Calculations on Si-O bond breaking by HF₂⁻(aq) in SiO₂ modeled as a SiF₃-OSiH₃ cluster (explicit solvation by 2 further H2O, 1 mol dm⁻³ etchant, associative mechanism as an alternative to the lowest route found) with DLPNO-CCSD(T)/CBS//B3LYP-D4 plus ωB97M-V/SMD solvation (remark: this method missed its lab check; rough, as a constrained structure stands in for a saddle) yield a Gibbs free energy barrier at 25 °C (largest rise from the reactants or any preceding minimum) of 38.2 kJ mol⁻¹.
With r2SCAN-D4/SMD//B3LYP-D4, we obtain for aqueous-phase Ge–O bond breaking by the OH⁻ anion in germanium silicate modeled by the GeF₃-OSi(OH)₃ cluster (3 additional explicit H₂O, etchant at 1 mol L⁻¹, associative reaction path) (remark: this method missed its lab check) a Gibbs free energy barrier at 25 °C (largest rise from the reactants or any preceding minimum) of 30.7 kJ mol⁻¹ and a log10 of the reaction rate per bond in 1/s from the Eyring equation at 25 °C with 1 M etchant of 7.4.
Calculations on Al–P bond oxidation in AlCl₂(H₂O)-PH₂ (AlP cluster model) by aqueous H₂O₂ (stepwise oxidation mechanism, 3 additional explicit waters, etchant concentration 1 mol/L) with ωB97M-V/SMD//B3LYP-D4 (remark: this method missed its lab check; probably too high, as this functional overestimates saddles with a long O-O bond; the metal has fewer neighbors than in many solids, so may react far more easily than its film; the metal may hold too few waters; ωB97M-V's barriers on metals are below measured ones) yield a Gibbs free energy barrier at 25 °C (largest rise from the reactants or any preceding minimum) of 83.3 kJ mol⁻¹ and a log10 of the reaction rate per bond in 1/s from the Eyring equation at 25 °C with 1 M etchant of -1.8.
With LC-ωPBE-D3(BJ)/SMD//B3LYP-D4, we obtain for the reaction of OH⁻ with Si(OH)₃-CF₃ in water that breaks the Si-C bond (cluster model of an as-made or post-plasma low-k film) (3 additional explicit H₂O, etchant at 1 mol L⁻¹, associative reaction path) (remark: this method missed its lab check) a Gibbs free energy barrier at 25 °C (largest rise from the reactants or any preceding minimum) of 51.3 kJ mol⁻¹ and a log10 of the reaction rate per bond in 1/s from the Eyring equation at 25 °C with 1 M etchant of 3.8.
Calculations on the aqueous cleavage of the Si-N bond of Si(NH2)3-NH2 (a cluster model of silicon nitride) by water (4 further explicit waters, in pure water, associative path) with PBE0-D3(BJ)/SMD//B3LYP-D4 (remark: this method missed its lab check; ωB97M-V's Si-N barriers are far below those from measured etch rates) yield a Gibbs free energy barrier at 25 °C (largest rise from the reactants or any preceding minimum) of 70.4 kJ mol⁻¹ and a per-bond log10 TST rate (rate in s⁻¹) in water alone at T = 25 °C of 0.5.
With ωB97M-V/SMD//B3LYP-D4, we obtain for H₃PO₄-mediated Si–N bond breaking with H₃O⁺ participation in the Si(NH₂)(OH)₂-NH₂ cluster model of SiN_x in aqueous media (explicit solvation by 3 extra waters, 1 molar etchant in preassociated form, associative channel) (remark: this method missed its lab check; ωB97M-V's Si-N barriers are far below those from measured etch rates) a Gibbs free energy barrier at 25 °C (largest rise from the reactants or any preceding minimum) of 34.0 kJ mol⁻¹ and a log₁₀(k_TST/s⁻¹) per bond (25 °C, [preassociated etchant] = 1 M) of 6.8.
With ωB97M-V/SMD//B3LYP-D4, we obtain for HF-mediated Zr–O bond scission in the ZrO₂ model cluster Zr(OH)₃-OZr(OH)₃ in water (pathway other than the lowest located, new ligand first coordinates at the metal center, 2 additional waters treated explicitly, 1 molar etchant) (remark: this method missed its lab check; the metal has fewer neighbors than in many solids, so may react far more easily than its film; the metal may hold too few waters; ωB97M-V's barriers on metals are below measured ones; forms with a further bridge, which can be much lower, were left out) a Gibbs free energy barrier at 25 °C (largest rise from the reactants or any preceding minimum) of 51.8 kJ mol⁻¹.
With PBE0-D3(BJ)/SMD//B3LYP-D4, we obtain for the aqueous oxidation of the Si-Ge bond in SiH(GeH₃)₂-GeH₃, a cluster model of SiGe, by peracetic acid with HF (3 additional explicit water molecules, 1 M preassociated etchant, single-step oxidation) (remark: this method missed its lab check; ωB97M-V's barriers for Ge and SiGe are far above those from measured etch rates) a Gibbs free energy barrier at 25 °C (largest rise from the reactants or any preceding minimum) of 107.0 kJ mol⁻¹ and a log₁₀(k_TST/s⁻¹) per bond (25 °C, [preassociated etchant] = 1 M) of -6.0.
With PBE0-D3(BJ)/SMD//B3LYP-D4, we obtain for the aqueous cleavage of the Si-O bond of Si(CH3)(OH)2-OSiH3 (a cluster model of a low-k organosilicate) by water (helped by acetic acid) (3 further explicit waters, etchant at 1 mol/L, an alternative to the lowest path found, associative path) (remark: this method missed its lab check) a Gibbs free energy barrier at 25 °C (largest rise from the reactants or any preceding minimum) of 91.1 kJ mol⁻¹.
With r2SCAN-D4/SMD//B3LYP-D4, we obtain for the aqueous cleavage of the Si-As bond of SiH2(OH)-AsH2 (a cluster model of arsenic-doped silicon) by NH2O⁻ (3 further explicit waters, etchant at 1 mol/L, associative path) (remark: this method missed its lab check) a Gibbs free energy barrier at 25 °C (largest rise from the reactants or any preceding minimum) of 34.2 kJ mol⁻¹ and a log10 of the reaction rate per bond in 1/s from the Eyring equation at 25 °C with 1 M etchant of 6.8.
With ωB97M-V/SMD//B3LYP-D4, we obtain for the aqueous cleavage of the Si-H bond of Si(SiH3)3-H (a cluster model of silicon) by HF2⁻ (no further explicit waters, etchant at 1 mol/L, associative path) (remark: this method missed its lab check; with so few waters the barrier may be far off) a Gibbs free energy barrier at 25 °C (largest rise from the reactants or any preceding minimum) of 74.6 kJ mol⁻¹, a log10 of the reaction rate per bond in 1/s from the Eyring equation at 25 °C with 1 M etchant of -0.3 and a log_10 of the per-bond second-order Eyring rate constant (M⁻¹ s⁻¹) at 25 °C in the dilute limit of -0.3.
With PBE0-D3(BJ)/SMD//B3LYP-D4, we obtain for the reaction in water in which H₂O₂, acting with HF, oxidizes the Si–Ge bond of SiH₃-GeH₃ (a molecular model of SiGe) (+3 explicit H2O, [preassociated etchant] = 1 M, stepwise oxidation) (remark: this method missed its lab check; ωB97M-V's barriers for Ge and SiGe are far above those from measured etch rates) a Gibbs free energy barrier at 25 °C (largest rise from the reactants or any preceding minimum) of 116.1 kJ mol⁻¹ and a log₁₀(k_TST/s⁻¹) per bond (25 °C, [preassociated etchant] = 1 M) of -7.6.
Calculations on H₂SO₄-mediated Ga–O bond scission in the Ga₂O₃ model cluster Ga(OH)₂(H₂O)-OGa(OH)₂(H₂O) in water (alternative to the lowest reaction path found, bond from metal to entering group formed first, 3 extra explicit waters, c(etchant) = 1 mol/L, etchant fragments already together) with ωB97M-V/SMD//B3LYP-D4 (remark: this method missed its lab check; the metal has fewer neighbors than in many solids, so may react far more easily than its film; the metal may hold too few waters; ωB97M-V's barriers on metals are below measured ones; forms with a further bridge, which can be much lower, were left out) yield a Gibbs free energy barrier at 25 °C (largest rise from the reactants or any preceding minimum) of 62.2 kJ mol⁻¹.
Calculations on the aqueous oxidation of the Si-H bond of Si(OSiH3)2(SiH3)-H (a cluster model of silicon's native oxide) by H2SO5 (3 further explicit waters, etchant at 1 mol/L, its parts already together, an alternative to the lowest path found, one-step oxidation) with PBE0-D3(BJ)/SMD//B3LYP-D4 (remark: this method missed its lab check) yield a Gibbs free energy barrier at 25 °C (largest rise from the reactants or any preceding minimum) of 116.7 kJ mol⁻¹.
Calculations on the Zn-Se bond-breaking step in wet etching of ZnSe (modeled by the Zn(OH)(H₂O)₂-SeH cluster) by liquid water (hydrolyzed in pure water, 3 more waters included explicitly) with r2SCAN-D4/SMD//B3LYP-D4 (remark: this method missed its lab check; the metal has fewer neighbors than in many solids, so may react far more easily than its film; the metal may hold too few waters; ωB97M-V's barriers on metals are below measured ones) yield a Gibbs free energy barrier at 25 °C (largest rise from the reactants or any preceding minimum) of 51.2 kJ mol⁻¹ and a per-bond log10 TST rate (rate in s⁻¹) in water alone at T = 25 °C of 3.8.
With ωB97M-V/C-PCM//B3LYP-D4, we obtain for acid hydrolysis of the Ga–O bond in the Ga₂O₃ cluster model Ga(OH)F(H₂O)-OGa(OH)₂(H₂O) by aqueous H₃O⁺ (explicit solvation by 3 extra waters, 1 molar etchant, hydrolytic mechanism) (remark: this method missed its lab check; the metal has fewer neighbors than in many solids, so may react far more easily than its film; the metal may hold too few waters; ωB97M-V's barriers on metals are below measured ones; forms with a further bridge, which can be much lower, were left out) a Gibbs free energy barrier at 25 °C (largest rise from the reactants or any preceding minimum) of 66.3 kJ mol⁻¹ and a log10 of the reaction rate per bond in 1/s from the Eyring equation at 25 °C with 1 M etchant of 1.2.